LDA run on PdAg2 intermetallic (space group #62), (001) surface, film thickness 18.1 Å (remark: doubtful: it includes the strain energy of another functional's geometry) finished: surface energy = 1.43 J/m²
HSE06 run on (010) Al2InP2As surface (space group #8), film thickness 8.0 Å finished: surface energy = 0.80 J/m²
r2SCAN run on titanium ruthenium phosphide (TiRuP) (space group #189), (10-10) surface, film thickness 10.7 Å finished: surface energy = 2.50 J/m²
WC run on Mg4La2PtPd (space group Amm2), (010) surface, 8.5 Å film (remark: doubtful: it includes the strain energy of another functional's geometry) finished: surface energy = 1.18 J/m²
PBEsol run on Sr2Pt2Sn intermetallic (space group #15), (010) surface, film thickness 8.9 Å finished: surface energy = 1.03 J/m²
PBEsol run on potassium arsenide (KAs2) (space group #12), (010) surface, film thickness 10.9 Å finished: surface energy = 0.42 J/m²
SevenNet-0 (machine-learned potential) run on iridium boride (IrB) (space group #187), (11-20) surface, film thickness 13.6 Å finished: surface energy = 1.37 J/m²
PBEsol run on TaIr intermetallic (space group #141), (110) surface, film thickness 9.6 Å finished: surface energy = 3.01 J/m²
r2SCAN run on Pd2Ag2Al intermetallic (space group #139), (110) surface, film thickness 8.2 Å finished: surface energy = 1.30 J/m²
HSE06 run on CaY8 intermetallic (space group #139), (110) surface, film thickness 7.5 Å (remark: doubtful: it includes the strain energy of another functional's geometry) finished: surface energy = 1.03 J/m²
r2SCAN run on vanadium tungsten silicide (VW2Si6) (space group #21), (001) surface, film thickness 19.3 Å finished: surface energy = 2.22 J/m²
HSE06 run on manganese ruthenium iridium germanide (MnRuIrGe) (space group #216), (110) surface, film thickness 8.5 Å (remark: doubtful: it includes the strain energy of another functional's geometry) finished: surface energy = 1.98 J/m²
HSE06 run on niobium tungsten titanium oxide (Nb2WTiO8) (space group #65), (100) surface, film thickness 6.8 Å (remark: doubtful: it includes the strain energy of another functional's geometry) finished: surface energy = 0.82 J/m²
r2SCAN run on (001) TiNiSi-type PtTiGe surface, film thickness 7.5 Å finished: surface energy = 1.99 J/m²
HISS run on (110) NbK3Se2Te2 surface (space group #42), film thickness 20.2 Å (remark: doubtful: it includes the strain energy of another functional's geometry) finished: surface energy = 0.17 J/m²
PBEsol run on (101) ordered Ta0.5Nb0.5C surface (space group #141), film thickness 4.0 Å finished: surface energy = 2.63 J/m²